PdNaPS4 (space group I4/mcm)
functional: the Bethe-Salpeter equation for an X-ray absorption spectrum (on r2SCAN's bands)
BSE absorption cross-section at the first P K-edge peak: 0.88 Mb